Simulation summary

Crystal; Case; Method; Remark; Result
fluorinated silica glass (SiOF) at 7 at.% F (simulated as Si₃₆F₈O₆₈); reaction Si-F + H2O → Si-OH + HF of one molecule with one Si-F bond, at one 1.58 Å bond picked as typical, with the attacked Si bonded to F at 1.58, O at 1.60, O at 1.62 and O at 1.62 Å, and the leaving F to 1 Si; r2SCAN+rVV10; "this method missed its lab check on reaction energies; the glass is a bond-switching model"; "free energy change of the reaction at 25 °C with the by-product evolved as gas and every gaseous species at 1 bar 0.34 eV; free energy change of the reaction at 400 °C with the by-product evolved as gas and every gaseous species at 1 bar 0.35 eV; free energy change of the reaction at 900 °C with the by-product evolved as gas and every gaseous species at 1 bar 0.35 eV"
Si₂N₂O in non-crystalline form; reaction Si-O + H2O → Si-OH + H-O of one molecule with one Si-O bond, at one 1.64 Å bond picked as typical, with the attacked Si bonded to 1 O and 3 N, and the leaving O to 2 Si at an angle of 128° to the bond; r2SCAN+rVV10; "this method missed its lab check on reaction energies; a learned potential made the glass; other bonds change too; the attacked bond doesn't fully break"; "change in Gibbs free energy on reaction at 1 bar per gaseous species and 25 °C 1.92 eV; change in Gibbs free energy on reaction at 1 bar per gaseous species and 400 °C 2.59 eV; change in Gibbs free energy on reaction at 1 bar per gaseous species and 900 °C 3.46 eV"
methyl-terminated OSG (SiCOH) with Me/Si ≈ 0.67 (Si₂₇C₁₈O₄₅H₅₄ cell); reaction Si-CH3 + HBr → Si-Br + CH4 of one molecule with one Si-CH3 bond, at one 1.85 Å bond picked as typical, with the attacked Si bonded to 3 O and 1 C, and the leaving C to 3 H and 1 Si at angles of 108°, 112° and 113° to the bond; r2SCAN+rVV10; "this method missed its lab check on reaction energies; the glass is a bond-switching model"; "free energy change of the reaction at 25 °C with the by-product evolved as gas and every gaseous species at 1 bar -0.88 eV; free energy change of the reaction at 400 °C with the by-product evolved as gas and every gaseous species at 1 bar -0.81 eV; free energy change of the reaction at 900 °C with the by-product evolved as gas and every gaseous species at 1 bar -0.70 eV"
Hf₂Si₂O₅N₂ in non-crystalline form; reaction Hf-N + NH3 → Hf-NH2 + H-N of one molecule with one Hf-N bond, at one 2.01 Å bond picked for a low transition state and for a low product, with the attacked Hf bonded to 4 O and 2 N, and the leaving N to 2 Si and 1 Hf at angles of 121° and 138° to the bond; r2SCAN+rVV10; "this method missed its lab check on reaction energies; a learned potential made the glass; other bonds change too; the search is unsure in glasses with a metal; the attacked bond doesn't fully break"; "change in Gibbs free energy on reaction at 1 bar per gaseous species and 25 °C -0.96 eV; change in Gibbs free energy on reaction at 1 bar per gaseous species and 400 °C -0.32 eV; change in Gibbs free energy on reaction at 1 bar per gaseous species and 900 °C 0.48 eV"
a-SiN:H with 20 at.% H (Si₄₄N₆₂H₂₆ model); reaction Si-N + HBr → Si-Br + H-N of one molecule with one Si-N bond, at one 1.79 Å bond picked for a low product and as typical, with the attacked Si bonded to 1 H and 3 N, and the leaving N to 1 H and 2 Si at angles of 109° and 136° to the bond; r2SCAN+rVV10; "this method missed its lab check on reaction energies; the glass is a bond-switching model; the molecule falls apart with no barrier; includes a lasting rearrangement of the glass"; "change in Gibbs free energy on reaction at 1 bar per gaseous species and 25 °C -0.63 eV; change in Gibbs free energy on reaction at 1 bar per gaseous species and 400 °C -0.05 eV; change in Gibbs free energy on reaction at 1 bar per gaseous species and 900 °C 0.70 eV"
Si₃₀C₁₀O₅₅H₃₀ model of organosilicate glass (SiCOH) with a methyl-to-silicon ratio of 1:3; reaction Si-O + H2 → Si-H + H-O of one molecule with one Si-O bond, at one 1.6 Å bond picked as typical, with the attacked Si bonded to 4 O, and the leaving O to 2 Si at an angle of 164° to the bond; r2SCAN+rVV10; "this method missed its lab check on reaction energies; the glass is a bond-switching model"; "change in Gibbs free energy on reaction at 1 bar per gaseous species and 25 °C 1.85 eV; change in Gibbs free energy on reaction at 1 bar per gaseous species and 400 °C 2.33 eV; change in Gibbs free energy on reaction at 1 bar per gaseous species and 900 °C 2.97 eV"
Zr₂Al₂O₇ in non-crystalline form; reaction Al-O + HF → Al-F + H-O of one molecule with one Al-O bond, at one 2 Å bond picked as typical, with the attacked Al bonded to 6 O, and the leaving O to 2 Al and 1 Zr at angles of 98° and 126° to the bond; r2SCAN+rVV10; "this method missed its lab check on reaction energies; a learned potential made the glass; other bonds change too; the search is unsure in glasses with a metal; the molecule falls apart with no barrier"; "change in Gibbs free energy on reaction at 1 bar per gaseous species and 25 °C 0.04 eV; change in Gibbs free energy on reaction at 1 bar per gaseous species and 400 °C 0.64 eV; change in Gibbs free energy on reaction at 1 bar per gaseous species and 900 °C 1.43 eV"
hydrogenated amorphous silicon carbonitride (SiCN:H) with 39% H (modelled as Si36N22C28H54); reaction Si-CH3 + CH3OH → Si-OCH3 + CH4 of one molecule with one Si-CH3 bond, at one 1.86 Å bond picked for a low transition state, with the attacked Si bonded to 2 N and 2 C, and the leaving C to 3 H and 1 Si at angles of 110°, 111° and 112° to the bond; r2SCAN+rVV10; "this method missed its lab check on reaction energies; the glass is a bond-switching model"; "free energy change of the reaction at 25 °C with the by-product evolved as gas and every gaseous species at 1 bar -1.25 eV; free energy change of the reaction at 400 °C with the by-product evolved as gas and every gaseous species at 1 bar -1.15 eV; free energy change of the reaction at 900 °C with the by-product evolved as gas and every gaseous species at 1 bar -1.00 eV"